DFT results

* monoclinic CaK<sub>2</sub>O<sub>6</sub>P<sub>2</sub> (C2/m, monoclinic): DFT-r2SCAN E<sub>form</sub> -2.66 eV/atom
* triclinic CuIrS<sub>2</sub> (P1, triclinic): DFT-r2SCAN E<sub>form</sub> -0.34 eV/atom
* rhombohedral C<sub>3</sub>NZr<sub>4</sub> (R-3m, rhombohedral): DFT-r2SCAN E<sub>form</sub> -1.28 eV/atom
* tetragonal N<sub>4</sub>NbZr<sub>4</sub> (I4/m, tetragonal): DFT-r2SCAN E<sub>form</sub> -1.68 eV/atom